First-principles data

formula, case, functional, remark, result
reaction AlH(CH3)2* → AlH(CH3)* + CH3* on Al/Sc-terminated Al3Sc(111) precovered with 2.5 Me-amd per nm², "2.03 nm² cell, Me-amd: N,N'-dimethylacetamidinate", RPBE//rev-vdW-DF2, "the barrier may be too high, as the path starts above the reactants' lowest state; the surface itself rearranges; the layer rearranges into a higher form than its reference, and a lower one may exist; the top lies below the separated reactants or products", "activation energy of the reverse reaction from the separately adsorbed products -0.02 eV; Ea,app (from the gas-phase reactant) -0.23 eV"
the reaction SiH3Cl* → SiH3* + Cl* on Ru/Si-terminated CsCl-type RuSi(110) precovered with 3.1 PF3 per nm², 0.97 nm² cell, RPBE//rev-vdW-DF2, "the barrier may be too high, as the path starts above the reactants' lowest state", "activation energy of the reverse reaction from the separately adsorbed products 0.51 eV; Ea,app (from the gas-phase reactant) 0.59 eV; transition-state destabilization relative to the clean surface, both energies referenced to the gas (positive = less stable) 0.51 eV"
CH3OH* → CH2OH* + H* on Cp-precovered Mo(321) (2.4 Cp/nm²), supercell area of 1.67 nm², RPBE//rev-vdW-DF2, the layer has a lower arrangement that the search missed, activation energy of the reverse reaction from the separately adsorbed products 1.20 eV
dissociation of HCN* into CH* and N* on the Si-terminated (112) surface of tetragonal WSi2 precovered with 14.5 Si/nm², supercell area of 1.24 nm², r2SCAN+rVV10//rev-vdW-DF2, the same calculation in rev-vdW-DF2 missed its lab check on clean surfaces' barriers; the surface itself rearranges; the search may have missed a lower arrangement of the layer, "activation energy of the reverse reaction from the separately adsorbed products 2.40 eV; Ea,app (from the gas-phase reactant) -1.78 eV; transition-state destabilization relative to the clean surface, both energies referenced to the gas (positive = less stable) -0.99 eV"